amorphous InGaZnO4 with 6.9 OH per nm², band of the scissor of CH2 bonded to C and Zn (one mode per cell) at the reacting site before the step O-H* + O-ZnEt* → (O)2Zn* + C2H6 (earlier: ZnEt2 binds at O-H and loses Et as C2H6), 1.2 nm² cell / rev-vdW-DF2 (remark: not checked against measurements; one small patch, and a learned potential made the glass) / surface-normal component of the infrared intensity per cell: 0.3 km/mol
hydroxylated α-cristobalite SiO₂(101) (single silanols, 4.9 OH/nm²), band of the bend of OH bonded to Si (the lower in wavenumber of 2 such; one mode per cell) at the reacting site after the step Hf-O-H* + InMe3 → Hf-O-InMe2* + CH4 (earlier: HfCl4 binds at O-H and loses Cl as HCl, then H2O replaces the grafted group's Cl with OH, releasing HCl (three times)), lateral cell size 1.6 nm² / r2SCAN+rVV10 (remark: not checked against measurements; the product may have lower forms) / surface-normal component of the infrared intensity per cell: 21 km/mol
Ru(0001), with a quarter layer of O in hcp hollows (2×2), band of the antisymmetric Ru-C stretch of CH bonded to two C and Ru (the lower in wavenumber of 2 such; 3 modes per cell) at the reacting site after the step RuCp2 → C10H9Ru* + H* (RuCp2 dissociates at a C-H bond of a ring), 1.0 nm² cell / PBEsol (remark: not checked against measurements; the product may have lower forms) / surface-normal component of the infrared intensity per cell: 2.6 km/mol
β-Si3N4(0001) with 6.0 NH2 and 6.0 NH per nm², band of the bend of NH bonded to two Si (the 3rd highest in wavenumber of 3 such; one mode per cell) at the reacting site after the step N-HfCl3* + NH3 → N-HfCl2(NH2)* + HCl (earlier: HfCl4 binds at N-H and loses Cl as HCl), 1.5 nm² cell / PBEsol (remark: not checked against measurements; the product may have lower forms; less sure, as it couples to atoms that were held) / surface-normal component of the infrared intensity per cell: 4.2 km/mol
H/Si(100)-(2×1) at 1 ML coverage (one H on each dimerized Si), band of the rock of CH3 bonded to Al (the higher in wavenumber of 2 such; one mode per cell) at the reacting site after the step Si-H* + AlMe3 → Si-AlMe2* + CH4, lateral cell size 1.2 nm² / PBEsol (remark: not checked against measurements; the product may have lower forms) / surface-normal component of the infrared intensity per cell: 82 km/mol
Ir(111) with fcc-site O at one-quarter-monolayer coverage in a (2×2) arrangement, band of the symmetric Ru-C stretch of CH bonded to two C and Ru (one mode per cell) at the reacting site after the step RuCp2 → C10H9Ru* + H* (RuCp2 dissociates at a C-H bond of a ring), lateral cell size 1.0 nm² / rev-vdW-DF2 (remark: not checked against measurements; the product may have lower forms) / surface-normal component of the infrared intensity per cell: 0.0 km/mol
O/Mo(110) (2×1), 0.5 ML in threefold hollow sites, band of the rock of CH3 bonded to N (mixed with the antisymmetric N-C stretch of CH3 bonded to N; the 4th highest in wavenumber of 4 such; one mode per cell) at the reacting site after the step SiMe3(NMe2) → SiMe3* + NMe2*, lateral cell size 1.1 nm² / PBEsol (remark: not checked against measurements; the product may have lower forms) / surface-normal component of the infrared intensity per cell: 0.2 km/mol
clean (1̄11) surface of HfO₂ in the monoclinic phase, band of the Hf-Cl stretch of Cl bonded to Hf (one mode per cell) at the reacting site after the step HfCl3* → HfCl2* + Cl* (earlier: HfCl4 dissociates at its bond to Cl), lateral cell size 1.3 nm² / PBEsol (remark: not checked against measurements; the product may have lower forms; less sure, as it couples to atoms that were held) / surface-normal component of the infrared intensity per cell: 50 km/mol